a free-standing (001) film of 6 cation layers cut from polar orthorhombic (Pca21) ZrO2, polar axis c, 1×2 cell, with 1 × (F⁻ added on the positive face and O replaced by F on the negative face) per 53 Å² cell / r2SCAN+rVV10 (remark: not checked against measurements; includes the effect of the field from its faces' net charge; rough, as the bare film leaves this phase) / energy of reaction of HF with the clean slab to give surface charges and H2O, per charge pair (negative if downhill) -0.969 eV